## monoclinic hafnia [P21/c, no. 14], manganese diffusing interstitially, path: the lowest for long-range travel within one plane, charge +3
DFT (r2SCAN) results
remark: a rival form or path lies close; the supercell may bias an open shell's anisotropy; not checked against measurements
activation energy for migration under hydrostatic strain, volume change -1.5%: 3.320 eV
activation energy for migration under hydrostatic strain, volume change +1.5%: 2.683 eV
migration barrier E_m (ε_biaxial = -2%, (001) plane): 3.049 eV
migration barrier E_m (ε_biaxial = +2%, (001) plane): 2.966 eV
activation energy for migration with uniaxial stress along [100] giving -1% strain: 3.086 eV
activation energy for migration with uniaxial stress along [100] giving +1% strain: 2.921 eV